RPBE predicts that fcc iridium bicrystal with a Σ3 [1-10] asymmetric tilt boundary joining (55-7) and (-1-13) planes (remark: the same calculation in r2SCAN missed its lab check) has a grain boundary energy of 1.286 J m⁻².